Simulation summary

compound  symmetry  functional  remark  result
rhombohedral Mo3OS3  R-3, #148  r²SCAN  -  enthalpy of formation -0.9 eV/atom
trigonal Ge4Hf2ScSe12V  P312, #149  r2SCAN+rVV10  the magnetic order is undecided  maximum local magnetic moment 2.05 Bohr magnetons; magnetization 0.05 T; absolute DOS spin polarization at EF 74 %; min(E_non-FM) − EFM 0.0 meV per magnetic atom